{"compound": "Bi5Al3Br12", "space_group": "R32, #155", "method": "r2SCAN+D4", "theoretical density [g/cm3]": 4.60, "energy relative to competing phases [meV per atom]": 52}